Simulation summary

Q: What does r2SCAN+D3(BJ) give for the neutral S vacancy (V_S) (next to 3 Ti) in HfTiS4 in P21/m (36-atom cell)?
A: The mean outward shift of the defect site's first shell of neighbours is 0.360 Å and the largest shift of a host atom is 0.368 Å.

Q: What does HSE06 hybrid DFT give for the (10-10) facet of VGaO3 in P63/mmc (10.9 Å film)?
A: The magnetic moment is 0.4 μB/atom.

Q: What does r2SCAN+D3(BJ) give for a free-standing 2D crystal of TiHfTaSe6 in Cm (1 layer)?
A: The formation energy is -1.1 eV/atom.

Task: estimate the HSE06+D3(BJ) result for the neutral Cl vacancy (V_Cl) in AlSCl in P21/m (48-atom cell).
Answer: theoretical widest gap near the Fermi level 2.254 eV, theoretical gap between filled and empty levels 2.254 eV, net spin moment of the cell 1 μB and largest spin moment on one atom 0.288 μB

Task: estimate the TM result for the (010) surface of FePdSb4 in P21/c (6.4 Å film) (remark: doubtful: the cells may differ in a second way, such as a distortion that only some of them made, so their differences needn't come from the stated change).
Answer: work function 4.5 eV

Q: What does DFT (PBEsol) give for Zn replacing Ag (Zn_Ag) in Pt3Ag in I4/mmm (1 in 8)?
A: The substitution energy is -1.4 eV.

Task: estimate the r2SCAN+rVV10 result for Ni substituting for B in Ca3BPO3 in P63/mmc (1 in 6).
Answer: substitution energy 6.8 eV

Q: What does DFT (PBEsol) give for P replacing Si (P_Si) (next to 4 Sn) in Sn5GeSi4 in Cm (1 in 12)?
A: The theoretical gap between filled and empty levels is 0.000 eV.

Q: What does DFT (PBEsol) give for the (010) facet of M-type gadolinium tantalate (11.0 Å film)?
A: The magnetic moment is 1.2 μB/atom.

Task: estimate the HSE06 hybrid DFT result for BaAgAuSnSe4 in C2.
Answer: lattice constant a 10.34 Å, lattice constant b 8.490 Å, lattice constant c 6.997 Å, density 6.147 g/cm³, mean distance to the nearest neighbour 2.609 Å and mean distance from Ba to its 8 nearest neighbours 3.510 Å

Task: estimate the r2SCAN meta-GGA result for the (110) facet of Co8Si in I4/mmm (5.2 Å film).
Answer: density of states within about 0.2 eV of the Fermi level 0.659 states/eV per atom, spin polarisation near the Fermi level -43.26 % and largest spin moment on one atom 1.918 μB

Task: estimate the r2SCAN meta-GGA result for MgTi2Pd4Zn in R-3m.
Answer: density of states within about 0.4 eV of the Fermi level 0.772 states/eV per atom

Task: estimate the DFT (PBEsol) result for the (001) facet of perovskite SrIrO3 (5.5 Å film).
Answer: density of states within about 0.2 eV of the Fermi level 0.645 states/eV per atom

Task: estimate the r2SCAN+D3(BJ) result for the (110) facet of La2AgP2O in C2/m (12.1 Å film).
Answer: surface energy 1.3 J/m2

Task: estimate the N12 result for the (001) surface of Pt3Sn2 in Pnma (8.8 Å film) (remark: doubtful: it includes the strain energy of another functional's geometry).
Answer: surface energy 0.9 J/m2

Q: What does HISS give for the (110) surface of NbW5Mo4 in P4/mmm (6.7 Å film)?
A: The work function is 4.9 eV.

Q: What does DFT (PBEsol) give for the (100) facet of TaNiGe in Pnma (6.2 Å film)?
A: The surface energy is 2.9 J/m2.

Task: estimate the r2SCAN+rVV10 result for Cu5Al4 in I4/mmm.
Answer: formation energy -0.2 eV/atom

Task: estimate the MACE-MPA-0 (machine-learned potential) result for Ir substituting for Cu in 2H-ScCuO2 in P63/mmc (1 in 8).
Answer: substitution energy 2.5 eV

Task: estimate the CAM-B3LYP result for S substituting for O (site 2 of 2) in Y3ScO6 in R-3 (1 in 24) (remark: doubtful: the cell isn't fully relaxed).
Answer: theoretical widest gap near the Fermi level 8.357 eV and theoretical gap between filled and empty levels 8.357 eV

Task: estimate the PET-MAD-S 1.6+D3(BJ) (machine-learned potential) result for the neutral Se vacancy (V_Se) (site 1 of 3) in InGaSeTe in P3m1 (36-atom cell, from the pure elements).
Answer: formation energy 2.8 eV

Task: estimate the r2SCAN+D3(BJ) result for a free-standing 2D crystal of NbVS5 in P21/m (2 layers).
Answer: work function 4.9 eV

Q: What does r2SCAN meta-GGA give for a neutral Bi-on-Sr antisite (Bi_Sr) (3-fold site) in Sr8PtBi5 in I-4 (28-atom cell)?
A: The density of states within about 0.4 eV of the Fermi level is 0.454 states/eV per atom.

Q: What does PET-OMat-S+D3(BJ) (machine-learned potential) give for a free-standing 2D crystal of YClBr2 in C2/m (3 layers)?
A: The cleavage energy is 0.2 J/m2.